Formula  Space group  measured  Method  Result
K(O2)4  P1  -  r2SCAN with spin–orbit coupling  magnetocrystalline anisotropy energy per unit volume 0.010 MJ/m³; magneto-crystalline anisotropy energy E_MCA 0.0011 meV per magnetic atom
Mn4GaSnC2  P-6m2  -  r2SCAN with spin–orbit coupling  magnetocrystalline anisotropy energy per unit volume 0.15 MJ/m³; magneto-crystalline anisotropy energy E_MCA 0.023 meV per magnetic atom
LaCoSi  P4/nmm  -  r2SCAN with spin–orbit coupling  magnetocrystalline anisotropy energy per unit volume 0.14 MJ/m³; magneto-crystalline anisotropy energy E_MCA 0.053 meV per magnetic atom
BaLaMnSe4  Cmcm  -  r2SCAN with spin–orbit coupling  magnetocrystalline anisotropy energy per unit volume 0.035 MJ/m³; magneto-crystalline anisotropy energy E_MCA 0.041 meV per magnetic atom
Ni12IrPt3  P4/mmm  -  r2SCAN with spin–orbit coupling  magnetocrystalline anisotropy energy per unit volume 1.96 MJ/m³; magneto-crystalline anisotropy energy E_MCA 0.18 meV per magnetic atom; magnetic anisotropy field HK 6.6 T; hardness parameter κ 2.09; theoretical limit of the magnetic energy product (BH)_max 113 kJ/m³
Mn4Fe2P3  Amm2  -  r2SCAN with spin–orbit coupling  magnetocrystalline anisotropy energy per unit volume 0.26 MJ/m³; magneto-crystalline anisotropy energy E_MCA 0.030 meV per magnetic atom; magnetic anisotropy field HK 0.54 T; hardness parameter κ 0.47; theoretical limit of the magnetic energy product (BH)_max 292 kJ/m³
K2Co3S4  Fmmm  -  r2SCAN with spin–orbit coupling  magnetocrystalline anisotropy energy per unit volume 0.063 MJ/m³; magneto-crystalline anisotropy energy E_MCA 0.024 meV per magnetic atom
Ni5Pd6Cu  Immm  -  r2SCAN with spin–orbit coupling  magnetocrystalline anisotropy energy per unit volume 0.81 MJ/m³; magneto-crystalline anisotropy energy E_MCA 0.16 meV per magnetic atom; magnetic anisotropy field HK 4.3 T; hardness parameter κ 2.14; theoretical limit of the magnetic energy product (BH)_max 44 kJ/m³
Nb3Fe8Pt  P3m1  -  r2SCAN with spin–orbit coupling  magnetocrystalline anisotropy energy per unit volume -2.31 MJ/m³; magneto-crystalline anisotropy energy E_MCA -0.29 meV per magnetic atom
FePt3  P63/mmc  FePt3 (chemically disordered, Fm-3m): magnetic anisotropy constant 0.006 MJ/m³ (film, uniaxial Ku, disordered by ion irradiation)  r2SCAN with spin–orbit coupling  magnetocrystalline anisotropy energy per unit volume 1.67 MJ/m³; magneto-crystalline anisotropy energy E_MCA 0.61 meV per magnetic atom; magnetic anisotropy field HK 4.3 T; hardness parameter κ 1.48; theoretical limit of the magnetic energy product (BH)_max 190 kJ/m³
TiCoSi  P-62m  -  r2SCAN with spin–orbit coupling  magnetocrystalline anisotropy energy per unit volume -0.11 MJ/m³; magneto-crystalline anisotropy energy E_MCA -0.039 meV per magnetic atom
Ca3Ni8Sn  R3m  -  r2SCAN with spin–orbit coupling  magnetocrystalline anisotropy energy per unit volume 0.015 MJ/m³; magneto-crystalline anisotropy energy E_MCA 0.0020 meV per magnetic atom
NiAgAu  P4/nmm  -  r2SCAN with spin–orbit coupling  magnetocrystalline anisotropy energy per unit volume 2.84 MJ/m³; magneto-crystalline anisotropy energy E_MCA 0.80 meV per magnetic atom
Nb2Fe3Ge  P63/mmc  -  r2SCAN with spin–orbit coupling  magnetocrystalline anisotropy energy per unit volume -0.051 MJ/m³; magneto-crystalline anisotropy energy E_MCA -0.0088 meV per magnetic atom
MgMnZn4  F-43m  -  r2SCAN with spin–orbit coupling  magnetocrystalline anisotropy energy per unit volume -0.16 MJ/m³; magneto-crystalline anisotropy energy E_MCA -0.092 meV per magnetic atom
La2Co2Ag  Cmmm  -  r2SCAN with spin–orbit coupling  magnetocrystalline anisotropy energy per unit volume 0.16 MJ/m³; magneto-crystalline anisotropy energy E_MCA 0.058 meV per magnetic atom
Ni8Ga2Al  Immm  -  r2SCAN with spin–orbit coupling  magnetocrystalline anisotropy energy per unit volume 0.29 MJ/m³; magneto-crystalline anisotropy energy E_MCA 0.029 meV per magnetic atom
Hf6Co5Cu  Immm  -  r2SCAN with spin–orbit coupling  magnetocrystalline anisotropy energy per unit volume 0.081 MJ/m³; magneto-crystalline anisotropy energy E_MCA 0.020 meV per magnetic atom
MgMnRh2  P4/mmm  -  r2SCAN with spin–orbit coupling  magnetocrystalline anisotropy energy per unit volume 0.098 MJ/m³; magneto-crystalline anisotropy energy E_MCA 0.035 meV per magnetic atom
HfFeP  Pnma  -  r2SCAN with spin–orbit coupling  magnetocrystalline anisotropy energy per unit volume 0.80 MJ/m³; magneto-crystalline anisotropy energy E_MCA 0.21 meV per magnetic atom
KFeF4 (potassium tetrafluoroferrate(III))  Pnma  -  r2SCAN with spin–orbit coupling  magnetocrystalline anisotropy energy per unit volume 0.059 MJ/m³; magneto-crystalline anisotropy energy E_MCA 0.033 meV per magnetic atom
Ti3CrCo2  P4/mmm  -  r2SCAN with spin–orbit coupling  magnetocrystalline anisotropy energy per unit volume -0.084 MJ/m³; magneto-crystalline anisotropy energy E_MCA -0.014 meV per magnetic atom
MgMnPt4Ga2  C2/m  -  r2SCAN with spin–orbit coupling  magnetocrystalline anisotropy energy per unit volume 1.15 MJ/m³; magneto-crystalline anisotropy energy E_MCA 0.86 meV per magnetic atom; magnetic anisotropy field HK 6.8 T
FeVSe4  Cm  -  r2SCAN with spin–orbit coupling  magnetocrystalline anisotropy energy per unit volume 0.17 MJ/m³; magneto-crystalline anisotropy energy E_MCA 0.062 meV per magnetic atom